Calculated properties

At the PET-OMat corrected by r2SCAN, by classical dynamics level, Na3ErCl6 in C2/m (element: Na, temperature: 600, vacancies: 2) shows a base-10 logarithm of the sodium tracer diffusivity D* (or its upper bound) at 600 K and 2% vacancies on the Na sublattice, by MD using a DFT-corrected machine-learning potential of -5.33 cm²/s and a log₁₀ σ_Na (ionic, 600 K, 2% of Na sites vacant, MD with DFT-corrected potential, value or upper limit) of -0.57 S/cm.